Computed values

When B trapped at a vacancy of Si in Ni2Si (Pnma) (B next to 9 Ni) is calculated with DFT (r2SCAN) (remark: not checked against measurements), the binding energy of interstitial B to the vacancy (positive if they attract, without zero-point energy) is 2.95 eV and the binding energy of interstitial B to the vacancy (positive if they attract, with zero-point energy) is 3.00 eV.